Compound; Space group; Case; Method; Remark; E_f [eV]
Al6Cu2NiPt; #156; neutral vacancy on the aluminum sublattice (VAl) (site 3 of 6), pure-element reservoirs, 30-atom supercell; GGA-PBEsol; -; 1.7
Al2Zn2Y; #139; neutral neon interstitial (Ne_i), pure-element reservoirs, 25-atom supercell; HSE; doubtful: it includes the strain energy of another functional's geometry; 4.3
Al3Rh2Fe; #123; neutral vacancy on the iron sublattice (VFe), pure-element reservoirs, 24-atom supercell; WC; doubtful: it includes the strain energy of another functional's geometry; 1.0
Mn2Sr2BaSi4O14; #5; neutral vacancy on the manganese sublattice (VMn) (4-fold site), pure-element reservoirs, 46-atom supercell; GGA-PBEsol; -; 5.1